DFT results

- Na2AgOsCl8 (P2/m): r²SCAN+rVV10 net magnetic moment μ 0.0 μB per atom